* α-cristobalite SiO$_2$(101) with 4.9 Q3 silanols (single Si-OH) per nm², reaction O-Fe(iPr-amd)* + HCOOH → O-Fe(O2CH)* + HiPr-amd (co-reactant's ligand exchange; following O-H* + Fe(iPr-amd)2 → O-Fe(iPr-amd)* + HiPr-amd; the grafted Fe is bonded to one O and one OH of the surface; iPr-amd = N,N'-diisopropylacetamidinato), 1.63 nm² cell: r2SCAN+rVV10 (remark: this method missed its lab check on barriers; a lower path may exist) activation energy with respect to the adsorbed reactant 0.12 eV, transition-state energy relative to the separated reactants -0.64 eV, reverse activation energy from the adsorbed products 0.58 eV, ΔE‡_overall, largest rise from any state to a subsequent one, desorption step included 1.29 eV